First-principles data

| crystal | space group | method | volume [Å³/atom] |
|---|---|---|---|
| yttrium metaborate | P$\bar{6}$c2, hexagonal | DFT-r2SCAN | 15.7 |